First-principles data

According to r2SCAN meta-GGA, RuNi in P4/mmm (remark: without LO-TO splitting) has a highest zone-center phonon of 238 cm⁻¹.
According to SevenNet-0 (machine-learned potential), NiRu<sub>2</sub> in P-3m1, No. 164 (remark: without LO-TO splitting) has a highest zone-center phonon of 257 cm⁻¹.
According to DFT (PBEsol), YScInN<sub>3</sub> in P3m1, No. 156 (remark: doubtful) has a hole mass (harmonic mean over directions) of 0.413 m_e.
According to DFT (PBE), PdAg3 in I4/mmm (+1.5% uniaxial strain along [001]) (remark: without LO-TO splitting) has a highest zone-center phonon of 170 cm⁻¹.
According to GFN1-xTB (tight binding), WZrS4 in P-6m2 (remark: doubtful: it relaxed to a cell whose proportions differ from the given one's by over 8%) has a bulk modulus of 58 GPa.
According to DFT (PBEsol), LaZnSn in Ima2, No. 46 (-0.8% [010] uniaxial strain) has a calculated band gap of 0.00 eV.
According to vdW-DF-C09, boron nitride in P6<sub>3</sub>/mmc, No. 194 (under biaxial strain of -0.5% in the (0001) plane) has an electron effective mass of 0.54 electron masses.
According to CHGNet 0.3.0 (machine-learned potential), GaAl<sub>2</sub>P<sub>3</sub> in Cm, No. 8 (ε = +4.5% along [001], all other strain components zero) has an energy relative to the unstrained cell of 12.61 meV/atom and a uniaxial stress, positive in tension of 4.422 GPa.
According to r2SCAN meta-GGA, ordered Sn<sub>0.25</sub>Si<sub>0.75</sub> in R3m, No. 160 (remark: without LO-TO splitting) has a highest zone-center phonon of 473 cm⁻¹.
According to PET-MAD-S 1.6 (machine-learned potential), InW3 in Fm-3m has a volume of 16.9 Å³ per atom.
At the MACE-MPA-0 (machine-learned potential) level, ScPb<sub>2</sub>AsO<sub>6</sub> in P4/mmm, No. 123 shows a shear modulus (Hill average) of 65.65 GPa, a Young's modulus (Hill average) of 169.7 GPa, an elastic constant C11 of 227.5 GPa, an elastic constant C12 of 101.2 GPa, an elastic constant C13 of 81.49 GPa and an elastic constant C33 of 243.2 GPa.
At the DFT (PBE) level, Pt<sub>3</sub>SSe<sub>5</sub> in P3m1, No. 156 shows a density of states within about 0.2 eV of the Fermi level of 0.204 states/eV per atom.
At the PBE0@PBE level, MgCdAlGa<sub>3</sub>O<sub>8</sub> in R3m, No. 160 shows a calculated smallest direct gap of 4.904 eV.
According to DFT-LDA, AgCo<sub>2</sub>Sn in Pmm2, No. 25 has a magnetic moment of 0.46 μB per atom.
At the PET-MAD-S 1.6 (machine-learned potential) level, ordered Cd<sub>0.2</sub>Zn<sub>0.8</sub>S in R3m, No. 160 shows a bulk modulus of 71 GPa.
According to PET-OMAD-S (machine-learned potential), Ba5Ge3H in I4/mcm has a volume of 32.1 Å³ per atom.